HSE06 gives a (100)-oriented surface of Sr2Ag2In (#15) (15.4 Å thick layer) (remark: doubtful: it includes the strain energy of another functional's geometry) a surface energy of 0.5 J/m2.